ZnNi2In (space group #25), keeping the ZnPt2In lattice by rMS-RPBEl -> electronic density of states near the Fermi level (within about 0.2 eV) 0.519 states/eV per atom, mean magnitude of the group velocity on the Fermi surface 5.523 10⁵ m/s
LaPtZn (space group #194) by HSE12 (remark: doubtful) -> electronic density of states near the Fermi level (within about 0.2 eV) 0.602 states/eV per atom